WC predicts that a (100)-oriented surface of Al2NiTa (space group #119) (d_slab = 5.6 Å) has a work function of 4.38 eV.